DFT results

the reaction SiCl4* → SiCl3* + Cl* on Ni-terminated δ-Ni2Si(100) (axes b < a < c) precovered with 3.8 SiCl per nm² (1.05 nm² cell) was studied in rev-vdW-DF2 (remark: the saddle is mainly another motion than the bond's breaking), where its breaking Si-Cl bond distance at the TS equals 2.08 Å, its ν‡ (magnitude of the imaginary frequency, fixed slab) equals 83 cm^-1, its transition-state net Bader charge of the adsorbate equals -0.06 e and its ZPVE correction to the forward barrier height equals -0.01 eV.